DFT results

bare copper(111), full inhibitor layer of 1,3-dimethylimidazol-2-ylidene (bound by IMe → C5H7N2* + ½ H2), inhibitor coverage 3.4 nm⁻² (molecules), 1.48 nm² cell
functional: r2SCAN+rVV10
mean length of the C-Cu bonds to the surface: 1.99 Å
mean Bader charge of a molecule's largest adsorbed fragment: -0.36 e
change in the cell's dipole moment from the uninhibited surface (positive if its positive end points outward): 2.59 e Å